First-principles data

Compound	Symmetry	System	Functional	Result
SrHfGe2O7	C2, No. 5	at a temperature of 300 K	r2SCAN	lattice thermal conductivity 3.3 W/(m K); isotopically pure lattice thermal conductivity 3.3 W/(m K); lattice thermal conductivity in 100 nm grains 2.5 W/(m K); lattice thermal diffusivity 1.5 mm²/s; isochoric heat capacity 2.25 MJ/(m³ K); heat capacity weighted anharmonic linewidth percent of frequency 2.8
BaUP2S8	P4_2/mbc, No. 135	at a temperature of 300 K	r²SCAN+rVV10	lattice thermal conductivity (a) 1.4 W/(m K); lattice thermal conductivity (b) 1.4 W/(m K); lattice thermal conductivity (c) 2.2 W/(m K)
Sr2BiAlSe5	Cmc2_1, No. 36	at a temperature of 300 K	r²SCAN+rVV10	lattice thermal conductivity 1.3 W/(m K); isotopically pure lattice thermal conductivity 1.3 W/(m K); lattice thermal conductivity in 100 nm grains 1.0 W/(m K); lattice thermal diffusivity 0.90 mm²/s; isochoric heat capacity 1.45 MJ/(m³ K); heat capacity weighted anharmonic linewidth percent of frequency 2.0
melilite-type Sm2Be2GeO7	-	at a temperature of 300 K	r2SCAN	lattice thermal conductivity 7.0 W/(m K); isotopically pure lattice thermal conductivity 7.1 W/(m K); lattice thermal conductivity in 100 nm grains 3.7 W/(m K); lattice thermal diffusivity 2.8 mm²/s; isochoric heat capacity 2.52 MJ/(m³ K); heat capacity weighted anharmonic linewidth percent of frequency 1.8
orthorhombic silicon diphosphide	Pbam, No. 55	at a temperature of 300 K	r²SCAN+rVV10	lattice thermal conductivity (a) 12 W/(m K); lattice thermal conductivity (b) 2.4 W/(m K); lattice thermal conductivity (c) 94 W/(m K)
MgNi2O3	P-3m1	at 600 K	r²SCAN+U	lattice thermal conductivity (a) 11 W/(m K); lattice thermal conductivity (b) 11 W/(m K); lattice thermal conductivity (c) 8.9 W/(m K)
ZnCr5S8	I-4m2	at 600 K	r2SCAN	lattice thermal conductivity (a) 5.8 W/(m K); lattice thermal conductivity (b) 5.8 W/(m K); lattice thermal conductivity (c) 5.4 W/(m K)
NaGdSe2	R-3m	at 300 K	r²SCAN+rVV10	lattice thermal conductivity (a) 4.9 W/(m K); lattice thermal conductivity (b) 4.9 W/(m K); lattice thermal conductivity (c) 1.6 W/(m K)